Calculated properties

hydrogen interstitial near the heterointerface of an amorphous Al₂O₃ film on amorphous SiO₂ (1.5 Å into the amorphous SiO2 from interface 2, bonded to 1 O at charge +1, bonded to 1 Al at charge -1) was studied in TASK (remark: one site in one model; its depth differs with its charge; the same calculation in HSE06 missed its lab check), where its Fermi level above the amorphous Al₂O₃ VBM at which charge states +1 and -1 have equal formation energy equals 2.98 eV.